Calculations on an F atom (bonded to C, and to Al of the surface) of intact adsorbed CF4 on bare α-Al2O3(0001) (coverage 0.73 per nm²) with r2SCAN ΔSCF on r2SCAN+rVV10 geometries (remark: not checked against measurements) yield a F 1s core-level shift (CLS) from the line of F bound to C in gas-phase CF$_4$ of -0.16 eV, a ΔBE_initial(F 1s) vs. F bonded to C in CF$_4$(g) of 1.41 eV and a final-state effect on the F 1s core-electron binding energy shift from F bonded to C in gaseous CF$_4$ of -1.57 eV. Calculations on an F atom (bonded to Si of the surface; 0.6 Å below the adsorbate-free surface's top heavy atom) of reacted F2 (split into 2 × F (on Si)) on dehydrated a-SiO$_2$ (strained, exposed Si sites, 1.4 free OH nm⁻²) (coverage 0.69 per nm²) with PBEsol ΔSCF on r2SCAN+rVV10 geometries (remark: not checked against measurements; one small patch, and a learned potential made the glass; the surface is metastable, as it has a lower form; other products may be lower) yield a F 1s core-level shift with respect to F bound to another F in gaseous F$_2$ of -4.10 eV. With PBEsol ΔSCF on r2SCAN+rVV10 geometries, we obtain for an F atom (bonded to Si of the surface; one of 2 alike) of reacted octafluorocyclobutane (split into C4F6 (with no bond to the surface) and 2 × F (on Si)) on pristine p(2×2)-reconstructed Si(100) with buckled dimers (coverage 0.85 per nm²) (remark: not checked against measurements; other products may be lower) a F 1s core-level shift (CLS) from the line of F bound to C in gas-phase C$_4$F$_8$ of -4.32 eV. Calculations on an F atom (bonded to Hf of the surface) of reacted hexafluorobutadiene (split into C4F5 (on Hf and O) and F (on Hf)) on clean monoclinic HfO$_2$($\bar{1}$11) surface (coverage 0.76 per nm²) with HSE06 ΔSCF on r2SCAN+rVV10 geometries (remark: not checked against measurements; other products may be lower) yield a F 1s BE relative to that of F bound to C in C$_4$F$_6$ vapor (1.35 Å from the adjacent heavy atom) of -5.11 eV. With RPBE ΔSCF on r2SCAN+rVV10 geometries, we obtain for an F atom (in CHF3, which has no bond to the surface; bonded to C; one of 3 alike) of reacted CF3 (turned into CHF3 (with H from the slab, with no bond to the surface)) on Ru(0001)-(1×1)-H with H in all fcc hollows (coverage 0.99 per nm²) (remark: not checked against measurements; other products may be lower) a ΔBE(F 1s) vs. F bonded to H in HF(g) (adsorbate-free surface work function Φ added) of -1.89 eV.